Calculated properties

At the PBEsol level, Zn3In2O6 (R3m) (+1.5% biaxial strain in the (0001) plane) shows a frequency of the lowest Γ-point optical mode (negative values denote imaginary frequencies) of 53.70 cm⁻¹.